DFT results

With RPBE on rescaled rev-vdW-DF2 geometries, we obtain for a single Ti-for-Ta substitution 3.7 Å deep in the N-terminated ε-TaN(10-11) slab (remark: the same calculation in rev-vdW-DF2 missed its lab check on pure metals) a substitution energy E<sub>sub</sub> (Ti on the Ta site, elemental solid reference states) of -0.99 eV.
Calculations on In substituting for one Si atom at a depth of 5.1 Å in Si/Ti-terminated Ti<sub>5</sub>Si<sub>3</sub>(0001) with rev-vdW-DF2 (remark: this method missed its lab check on pure metals; run without spin, though it may be magnetic) yield an In-on-Si defect formation energy E<sub>f</sub> (chemical potentials: gas-phase InH<sub>3</sub> − 3/2 H<sub>2</sub> for In, elemental solid for Si) of 0.13 eV.
With r²SCAN+rVV10 on rescaled rev-vdW-DF2 geometries, we obtain for one Ni atom filling a monovacancy 2.3 Å beneath the Ru(10-11) surface (remark: the same calculation in rev-vdW-DF2 missed its lab check on pure metals) a Ni-for-Ru replacement energy (reference states: ferromagnetic solid for Ni, elemental solid for Ru) of 0.61 eV and an energy of the impurity at this site relative to the same kind of site 4.4 Å deep (negative means more stable here) of 0.17 eV.